First-principles data

Formula; Space group; System; Method; Theoretical band gap E_g [eV]
tetragonal Ag2Cu2TiS4; I-42m; -; HSE06; 2.53
ZnSiN2; R3m; -0.5% biaxial strain in the (10-10) plane; r2SCAN+rVV10; 1.17